Calculated properties

tetragonal Nb5Cu4Si4 (space group I4/m) by the RPA on the bulk modulus (on r2SCAN's orbitals) -> bulk modulus by the RPA 194 GPa
monoclinic CuMgInTe3 (space group Cm), (100) surface by r2SCAN+rVV10 (remark: may be polar) -> surface energy 0.52 J/m2
monoclinic Ag2Al2Te3S (space group C2) by r²SCAN -> computed band gap 1.71 eV
vacancy-ordered double perovskite Rb2TeCl6 (space group Fm-3m) by r2SCAN+rVV10 -> bulk modulus 18 GPa
tetragonal LuIrPtSi2 (space group P4/nmm), (112) surface by r²SCAN -> work function 4.45 eV
tetragonal TiTe4 (space group P4/mcc) by PBEsol+DMFT at 600 K with a fixed double counting, paramagnetic -> paramagnet's gap by DMFT 0.0 eV, mass enhancement by DMFT 1.11, electronic heat capacity coefficient γ by DMFT, per formula unit 4.4 mJ/(mol K²), largest instantaneous local moment along one axis by DMFT 1.61 μB, paramagnet's largest lasting local moment along one axis by DMFT 0.11 μB
tetragonal Ba2CuScO4 (space group P4/mmm) by r²SCAN -> shear modulus 39 GPa, Young's modulus 103 GPa
rhombohedral BaCN2 by diffusion Monte Carlo on cohesion (with LDA's fixed nodes, against r2SCAN) -> correction by diffusion Monte Carlo to the cohesive energy -0.11 eV per atom
triclinic GeV2O6 (space group P-1) by r2SCAN+U (remark: the magnetic order is undecided) -> net magnetic moment 0.22 μB/atom
MgAl2O4 spinel (space group Fd-3m), (100) surface by r²SCAN -> ionization energy 6.52 eV
orthorhombic Ni4Ta2O9 (space group Pbcn) by r²SCAN -> shear modulus 78 GPa, Young's modulus 206 GPa
hexagonal Fe6Ge2B (space group P-62m) by r²SCAN -> density 7.97 g/cm³, energy above competing phases 22 meV/atom, cohesive energy 4.76 eV/atom, states at Fermi level 0.51 per eV per atom
monoclinic Pb2TiO(SeO3)2ClF (space group P2_1) by HSE -> computed least direct gap 3.78 eV; vs expt.: band gap 3.34 eV (monoclinic)
triclinic Cu3MgV4O14 (space group P1) by r2SCAN+U -> shear modulus 31 GPa, Young's modulus 82 GPa
Fe3Al4 (space group I4/mmm) by r²SCAN -> volume 12.7 Å³/atom
HfWO4 (space group P2/c) by HSE -> computed band gap 1.41 eV